First-principles data

With ωB97M-V//PBE0-D3(BJ), we obtain for the gas-phase reaction Zr(NEtMe)4 + H2S → Zr(NEtMe)3(SH) + HNEtMe (remark: not checked against measurements) a ΔrH(298 K) of -48.5 kJ/mol, a Gibbs free energy of reaction at 298 K and 1 bar of -56 kJ/mol, a Gibbs free energy of reaction at 500 K and 1 bar of -64 kJ/mol and a Gibbs free energy of reaction at 700 K and 1 bar of -72 kJ/mol. Calculations on O at the Σ3 (112)[1-10] symmetric tilt grain boundary in bcc Mo (most stable site, one solute atom per 0.73 nm²) with DFT (r2SCAN) yield a nearest Mo neighbour distance from the O solute of 2.03 Å, a Q_Bader(O solute) of -1.29 e and an oxygen solute atomic volume from Voronoi analysis of 9.7 Å3. With ωB97M-V//ωB97X-D3(BJ), we obtain for the gas-phase dissociation InMe(nBu)⁺ → In(nBu) + CH3⁺ (remark: not checked against measurements) a D(0 K) of 5.40 eV. Calculations on the Ni adatom on Al-terminated D513 Ni2Al3(10-10) (unreconstructed, termination with the lowest surface energy) with RPBE (remark: the same calculation in r2SCAN missed its lab check on pure metals' adatoms; a lower form of the defect may exist) yield an Em (∥ [010]) of 0.90 eV, an effective diffusion barrier along [010], formation energy plus migration barrier, stoichiometric crystal at 300 °C of 1.77 eV, a migration energy barrier transverse to [010] of 1.10 eV, a ΔEf + ΔEm for diffusive transport perpendicular to [010], stoichiometric crystal at 300 °C of 1.97 eV and an Em across [010] (from the lowest metastable state on the path) of 0.68 eV. With ωB97M-V/SMD//B3LYP-D4 with no outer waters, we obtain for CH4N2S in water (singlet; ligand, in any protonation state: thiourea) a most negative donor atom charge (IAO) of -0.47 e and a highest IAO charge on any H atom of 0.351 e. Calculations on a surface Cu atom (bonded to 9 Cu, and to Si of the adsorbate; level with the adsorbate-free surface's top heavy atom; Cu-Cu 2.47 to 2.57 Å, Cu-adsorbate Si 2.27 Å) beside reacted SiHCl3 (split into Cl2HSi (on Cu) and Cl (on Cu)) on clean Cu(111) (1.14 nm⁻² coverage) with r²SCAN ΔSCF on r²SCAN+rVV10 geometries (remark: its lab check passed, but had no case like this; other products may be lower) yield a Cu 2p3/2 core-level binding energy relative to EF (calibrated against one experimental peak) of 933.11 eV, a Cu 2p3/2 CLS relative to the substrate component of 0.31 eV, a Cu 2p3/2 XPS shift due to initial-state effects, measured from the substrate's own peak of 0.44 eV and a final-state term of ΔEB(Cu 2p3/2) relative to the substrate peak of -0.13 eV. With HISS, we obtain for N on O's site in amorphous In-Zn oxide (In:Zn = 2:1) (at an O site originally bonded to In at 2.10 Å, In at 2.18 Å, In at 2.26 Å, In at 2.26 Å) (remark: a learned potential made the glass; not checked against measurements, and a related check on crystals missed; a single hole may be bound too weakly; one site in one model) an effective electron correlation energy (U) of -0.36 eV. With a collision-limit estimate on ωB97M(2)//PBE0-D3(BJ) with Lindemann falloff, we obtain for the gas-phase reaction Al(dmap)I2 → Al(CH3NCH2CH(CH3)O)I2 + CH3 (dmap: 1-dimethylamino-2-propoxide) (remark: not checked against measurements) a lg(k_upper / s⁻¹) at 300 °C, 100 Pa of N2 of -10.8. With hybrid DFT (HSE06), we obtain for Sb-doped polar orthorhombic Hf0.5Zr0.5O2 (Pca2₁) with Sb on 12.5% of cation sites and charge-compensating vacancies on 3.12% of O sites (stress-free, one Hf14Zr14Sb4O62 SQS, monodomain, 1 = long axis, 3 = polarization direction with fluorite as the nonpolar reference) (remark: not checked against measurements; uncertain, as one strain is very soft) a piezoelectric tensor component d31 of -8.9 pm/V, a piezoelectric tensor component d32 of -3.4 pm/V, a piezoelectric tensor component d15 of -28.9 pm/V and a piezoelectric tensor component d24 of 9.6 pm/V. Calculations on the CH2CH2CH2CH2CH2 ring adsorbed on Rh(211) with r²SCAN+rVV10//rev-vdW-DF2 (remark: the same calculation in rev-vdW-DF2 missed its lab check on binding energies; the slab's lower magnetic state isn't used) yield an adsorption free energy in the harmonic approximation at 200 °C and 10 Pa of 0.26 eV, an adsorption free energy in the harmonic approximation at 300 °C and 10 Pa of 0.51 eV and an adsorption free energy in the harmonic approximation at 400 °C and 10 Pa of 0.75 eV. With hybrid DFT (HSE06), we obtain for an O vacancy holding one H in amorphous InGaZnO4 of low density (5.53 g/cm³) (mean over sites) (remark: a learned potential made the glass; not checked against measurements) a reaction energy (eV/H) for vacancy filling from gaseous H2, empty q = 0, filled q = +1, Fermi level pinned at the CBM, negative = favorable of -0.20 eV and a reaction energy (eV/H) for vacancy filling from gaseous H2, empty q = +2, filled q = +1, Fermi level pinned at the CBM, negative = favorable of -0.62 eV. Calculations on the gas-phase dissociative electron attachment e⁻ + OsMe3 → OsMe2 + CH3⁻ with r²SCAN-D4//ωB97X-D3(BJ) (remark: not checked against measurements) yield a thermochemical threshold at 0 K of 2.72 eV.